Computed values

baddeleyite-type HfO₂, C_O–Y_Hf center, charge-state-specific ground-state geometry
functional: HSE06
remark: the supercell may bias an open shell's anisotropy; not checked against measurements
P_min (q = 0), lowest principal value of the elastic dipole tensor P_ij (P > 0 for expansion): 5.4 eV
middle principal value of the elastic dipole tensor P_ij at q = 0 (positive = expands the crystal): 12.7 eV
P_1 in the 0 charge state (elastic dipole principal values ordered P_1 ≥ P_2 ≥ P_3, positive for dilatation of the crystal): 20.5 eV

theta-Al₂O₃, Hf_Al–N_O center, charge-state-specific ground-state geometry
functional: r2SCAN
remark: not checked against measurements
P_min (q = 0), lowest principal value of the elastic dipole tensor P_ij (P > 0 for expansion): 13.9 eV
middle principal value of the elastic dipole tensor P_ij at q = 0 (positive = expands the crystal): 16.8 eV
P_1 in the 0 charge state (elastic dipole principal values ordered P_1 ≥ P_2 ≥ P_3, positive for dilatation of the crystal): 17.9 eV

GaN, B_Ga–S_N center, charge-state-specific ground-state geometry
functional: DD-r2SCAN
remark: not checked against measurements
lowest diagonal component of the elastic dipole tensor in its principal axes, for charge state +1 and a Fermi level at the valence band edge (positive if it swells the crystal): -3.6 eV
elastic dipole tensor, middle principal component, q = +1, E_F at VBM, positive if the defect expands the lattice: -1.6 eV
highest elastic dipole principal value for the defect with charge +1, Fermi level at the top of the valence band (expansion positive): 5.9 eV

4H-SiC, Ga_Si–Cᵢ center, charge-state-specific ground-state geometry
functional: DD-r2SCAN
remark: not checked against measurements
lowest diagonal component of the elastic dipole tensor in its principal axes, for charge state +1 and a Fermi level at the valence band edge (positive if it swells the crystal): 15.8 eV
elastic dipole tensor, middle principal component, q = +1, E_F at VBM, positive if the defect expands the lattice: 19.5 eV
highest elastic dipole principal value for the defect with charge +1, Fermi level at the top of the valence band (expansion positive): 29.6 eV

AlN, Y_Al–Zn_Al center, charge-state-specific ground-state geometry
functional: DD-r2SCAN
remark: not checked against measurements
P_min (q = 0), lowest principal value of the elastic dipole tensor P_ij (P > 0 for expansion): 14.8 eV
middle principal value of the elastic dipole tensor P_ij at q = 0 (positive = expands the crystal): 24.7 eV
P_1 in the 0 charge state (elastic dipole principal values ordered P_1 ≥ P_2 ≥ P_3, positive for dilatation of the crystal): 26.0 eV